DFT results

formula  system  functional  remark  result
amorphous Ga-Zn oxide (Ga:Zn = 5:1)  O atom (bonded to 2 Ga at 1.79 Å), defect-free, quenched sample 8  r2SCAN with semicore states  such values missed their lab check; a learned potential made the glass; the sign means little, as η is near 1  ¹⁷O quadrupolar coupling constant C_Q 4.38 MHz
amorphous InZnO_x (In/Zn = 2/1)  O atom (bonded to 4 In; 3.95 Å from the defect) at an O vacancy (charge 0; the missing O was bonded to 2 In and 1 Zn; nearest metals In at 1.5 Å, In at 1.9 Å, Zn at 2.1 Å, Zn at 3.6 Å and In at 3.6 Å)  LAK on r2SCAN geometries  such values missed their lab check; a learned potential made the glass; includes a lasting rearrangement of the glass  ¹⁷O quadrupolar coupling constant C_Q 2.48 MHz
amorphous InZnO_x (In/Zn = 1/2)  O atom (bonded to 2 In and 2 Zn at 1.90 to 2.43 Å), defect-free, quenched sample 3  r2SCAN with semicore states  such values missed their lab check; a learned potential made the glass  ¹⁷O quadrupolar coupling constant C_Q -1.48 MHz
amorphous In-Zn oxide (In:Zn = 1:3)  O atom (neighbours Zn at 1.94 Å (which has 4 O), Zn at 1.96 Å (4 O), Zn at 2.01 Å (4 O), Zn at 2.01 Å (3 O); 2.4 Å from the defect) at an O vacancy (charge 0; the missing O was bonded to 2 In and 1 Zn; nearest metals Zn at 1.2 Å, In at 1.9 Å, In at 2.1 Å, Zn at 3.2 Å and Zn at 3.4 Å)  LAK on r2SCAN geometries  such values missed their lab check; a learned potential made the glass  ¹⁷O quadrupolar coupling constant C_Q -1.26 MHz; ηQ 0.76
amorphous In-Ga-Zn-O (In:Ga:Zn = 3:1:2)  O atom (bonded to 1 In and 2 Ga; 4.00 Å from the defect) at an O vacancy (charge 0; the missing O was bonded to 3 In; nearest metals In at 1.9 Å, In at 1.9 Å, In at 2.3 Å, Zn at 3.5 Å and Zn at 3.5 Å)  r2SCAN  such values missed their lab check; a learned potential made the glass  ¹⁷O quadrupolar coupling constant C_Q 5.16 MHz; ηQ 0.32
amorphous InGaO_x (In/Ga = 1/2)  O atom (bonded to 3 In and 1 Ga; 3.33 Å from the defect) at an O vacancy (charge 0; the missing O was bonded to 2 In and 2 Ga; nearest metals Ga at 1.5 Å, In at 1.8 Å, In at 2.2 Å, Ga at 2.5 Å and Ga at 3.7 Å)  HSE06 on r2SCAN geometries  such values missed their lab check; a learned potential made the glass  ¹⁷O quadrupolar coupling constant C_Q 2.92 MHz
amorphous In-Ga-Zn-O (In:Ga:Zn = 2:1:3)  O atom (bonded to 2 In and 2 Zn; 4.00 Å from the defect) at an O vacancy holding one H (charge -1; as H on metal; the missing O was bonded to 2 In, 1 Ga and 1 Zn; nearest metals In at 1.8 Å, In at 2.2 Å, Ga at 2.4 Å, Zn at 2.8 Å and Zn at 3.4 Å)  HSE06 on r2SCAN geometries  such values missed their lab check; a learned potential made the glass; it may ionize in a larger cell; metals trap two of the electrons, and in HSE06 such forms are almost never as stable as charge +1; includes a lasting rearrangement of the glass  ¹⁷O quadrupolar coupling constant C_Q 3.94 MHz
amorphous GaZnO_x (Ga/Zn = 1/2)  O atom (bonded to 1 Ga and 2 Zn at 1.85 to 2.00 Å), defect-free, quenched sample 7  r2SCAN with semicore states  such values missed their lab check; a learned potential made the glass  ¹⁷O quadrupolar coupling constant C_Q 4.32 MHz
amorphous Ga2O3  O atom (bonded to 3 Ga; 2.69 Å from the defect) (the higher in coupling of 2 such) at an O vacancy (charge +2; the missing O was bonded to 3 Ga; nearest metals Ga at 1.9 Å, Ga at 2.4 Å, Ga at 2.7 Å, Ga at 3.0 Å and Ga at 3.2 Å)  HSE06 on r2SCAN geometries  such values missed their lab check; a learned potential made the glass  ¹⁷O quadrupolar coupling constant C_Q 6.51 MHz
amorphous GaZnO_x (Ga/Zn = 1/1)  O atom (bonded to 3 Ga; 2.56 Å from the defect) at interstitial H (charge +1; as a hydroxyl; nearest metals Ga at 2.3 Å, Ga at 2.3 Å, Zn at 2.4 Å, Ga at 2.7 Å and Zn at 3.0 Å)  HSE06 on r2SCAN geometries  such values missed their lab check; a learned potential made the glass; includes a lasting rearrangement of the glass  ¹⁷O quadrupolar coupling constant C_Q 4.79 MHz
amorphous InGaO_x (In/Ga = 1/1)  O atom (bonded to 1 In and 2 Ga; 2.52 Å from the defect) at an O vacancy holding one H (charge +1; as H on metal; the missing O was bonded to 1 In and 2 Ga; nearest metals Ga at 1.6 Å, In at 2.2 Å, Ga at 2.8 Å, In at 3.4 Å and Ga at 3.6 Å)  HSE06 on r2SCAN geometries  such values missed their lab check; a learned potential made the glass; includes a lasting rearrangement of the glass  ¹⁷O quadrupolar coupling constant C_Q 6.49 MHz
amorphous In-Ga-Zn-O (In:Ga:Zn = 1:3:6)  O atom (bonded to 1 In and 3 Zn; 2.65 Å from the defect) at an O vacancy holding two H (charge +2; as one H on metal and a hydroxyl; the missing O was bonded to 3 In and 1 Zn; nearest metals In at 2.2 Å, In at 2.4 Å, Zn at 2.5 Å, In at 3.1 Å and In at 3.2 Å)  HSE06 on r2SCAN geometries  such values missed their lab check; a learned potential made the glass  ¹⁷O quadrupolar coupling constant C_Q -2.53 MHz
a-InGaZnO₄ at a low density of 5.24 g/cm³  O atom (bonded to 2 Ga and 1 Zn; 2.97 Å from the defect) at an O vacancy holding one H (charge -1; as H on metal; the missing O was bonded to 2 In and 1 Zn; nearest metals In at 1.5 Å, In at 1.8 Å, Zn at 2.1 Å, Ga at 3.3 Å and Zn at 3.5 Å)  r2SCAN  such values missed their lab check; a learned potential made the glass; it may ionize in a larger cell; metals trap two of the electrons, and in HSE06 such forms are almost never as stable as charge +1; the sign means little, as η is near 1  ¹⁷O quadrupolar coupling constant C_Q -3.40 MHz; ηQ 0.91
amorphous In-Ga-Zn-O (In:Ga:Zn = 1:4:1)  O atom (bonded to 1 In, 1 Ga and 1 Zn at 1.81 to 2.05 Å), defect-free, quenched sample 7  LAK on r2SCAN geometries  such values missed their lab check; a learned potential made the glass  ¹⁷O quadrupolar coupling constant C_Q 5.14 MHz
amorphous InGaO_x (In/Ga = 2/1)  O atom (bonded to 2 In and 1 Ga at 1.87 to 2.16 Å), defect-free, quenched sample 4  LAK on r2SCAN geometries  such values missed their lab check; a learned potential made the glass  ¹⁷O quadrupolar coupling constant C_Q 1.83 MHz
amorphous In-Ga-Zn oxide (In:Ga:Zn = 5:1:6)  O atom (bonded to 1 In, 1 Ga and 2 Zn; 2.57 Å from the defect) at interstitial H (charge -1; as H on metal; nearest metals In at 1.8 Å, Ga at 2.2 Å, Zn at 2.6 Å, Zn at 2.7 Å and Ga at 2.9 Å)  LAK on r2SCAN geometries  such values missed their lab check; a learned potential made the glass; usually not the lowest form at this charge  ¹⁷O quadrupolar coupling constant C_Q -3.84 MHz
amorphous In-Ga-Zn oxide (In:Ga:Zn = 2:3:1)  O atom (bonded to 1 Ga and 2 Zn; 3.82 Å from the defect) at an O vacancy holding one H (charge +1; as H on metal; the missing O was bonded to 1 In and 2 Ga; nearest metals Ga at 1.8 Å, In at 1.9 Å, Ga at 2.8 Å, Ga at 3.3 Å and Ga at 3.4 Å)  LAK on r2SCAN geometries  such values missed their lab check; a learned potential made the glass  ¹⁷O quadrupolar coupling constant C_Q 4.12 MHz
amorphous In-Ga-Zn oxide (In:Ga:Zn = 2:1:2)  O atom (bonded to 2 In and 1 Zn; 2.89 Å from the defect) at an O vacancy (charge 0; the missing O was bonded to 1 In, 1 Ga and 1 Zn; nearest metals Ga at 1.6 Å, In at 1.6 Å, Zn at 2.0 Å, In at 3.3 Å and Zn at 3.4 Å)  HSE06 on r2SCAN geometries  such values missed their lab check; a learned potential made the glass  ¹⁷O quadrupolar coupling constant C_Q 5.83 MHz
amorphous InZnO_x (In/Zn = 1/1)  O atom (bonded to 2 In and 2 Zn; 2.82 Å from the defect) at an O vacancy holding one H (charge +1; as H on metal; the missing O was bonded to 3 In and 1 Zn; nearest metals Zn at 1.8 Å, In at 2.2 Å, In at 2.3 Å, In at 2.8 Å and In at 2.9 Å)  r2SCAN  such values missed their lab check; a learned potential made the glass  ¹⁷O quadrupolar coupling constant C_Q 1.61 MHz; ηQ 0.89
glassy In₂O₃  O atom (bonded to 4 In at 2.04 to 2.38 Å), defect-free, quenched sample 5  r2SCAN with semicore states  such values missed their lab check; a learned potential made the glass  ¹⁷O quadrupolar coupling constant C_Q 3.53 MHz
amorphous InZnO_x (In/Zn = 1/5)  O atom (bonded to 1 In and 3 Zn; to 2 In and 2 Zn without the defect; 3.31 Å from the defect) at an O vacancy (charge 0; the missing O was bonded to 1 In and 3 Zn; nearest metals Zn at 1.7 Å, Zn at 1.9 Å, Zn at 2.0 Å, In at 2.6 Å and Zn at 3.1 Å)  HSE06 on r2SCAN geometries  such values missed their lab check; a learned potential made the glass; it may ionize in a larger cell  ¹⁷O quadrupolar coupling constant C_Q 1.83 MHz
amorphous In-Ga-Zn oxide (In:Ga:Zn = 5:1:3)  O atom (bonded to 2 In and 1 Zn at 2.00 to 2.08 Å), defect-free, quenched sample 5  r2SCAN with semicore states  such values missed their lab check; a learned potential made the glass  ¹⁷O quadrupolar coupling constant C_Q 5.52 MHz
amorphous InGaO_x (In/Ga = 1/5)  O atom (bonded to 2 In and 2 Ga; 3.84 Å from the defect) at an O vacancy holding two H (charge +2; as one H on metal and a hydroxyl; the missing O was bonded to 3 Ga; nearest metals Ga at 1.9 Å, Ga at 1.9 Å, Ga at 3.1 Å, Ga at 3.8 Å and Ga at 3.9 Å)  HSE06 on r2SCAN geometries  such values missed their lab check; a learned potential made the glass  ¹⁷O quadrupolar coupling constant C_Q 2.79 MHz
amorphous InZnO_x (In/Zn = 5/1)  O atom (bonded to 3 In; to 4 In without the defect; 2.95 Å from the defect) at an O vacancy holding one H (charge +1; as H on metal; the missing O was bonded to 1 In and 2 Zn; nearest metals Zn at 1.8 Å, Zn at 1.9 Å, In at 2.0 Å, In at 3.2 Å and In at 3.7 Å)  r2SCAN  such values missed their lab check; a learned potential made the glass; the sign means little, as η is near 1  ¹⁷O quadrupolar coupling constant C_Q 3.41 MHz; ηQ 0.90